Simulation summary

optB86b-vdW run on bilayer of α-In2Se3-type In2Te3 (fourfold side up) on α-In2Se3-type In2Te3 (fourfold side down) in AbBcA AbCcA stacking, atomic planes listed from the bottom, A/B/C for anions and a/b/c for cations (remark: not checked against measurements; a layer's own planes slip at some shifts, so it may keep its form only by symmetry; sensitive to the choice of valence shells) finished: energy relative to AbBcA BcAaB stacking = 168.06 meV per unit cell, interlayer spacing d (between the facing atomic planes) = 4.050 Å
optB86b-vdW run on bilayer of α-In2Se3-type Al2Te3 (fourfold side up) on α-In2Se3-type Al2Te3 (fourfold side down) midway between AbBcA BcAaB and AbBcA CaBbC stacking, atomic planes listed from the bottom, A/B/C for anions and a/b/c for cations (remark: not checked against measurements; sensitive to the choice of valence shells) finished: energy relative to AbBcA BcAaB stacking = 29.50 meV per unit cell, interlayer spacing d (between the facing atomic planes) = 3.525 Å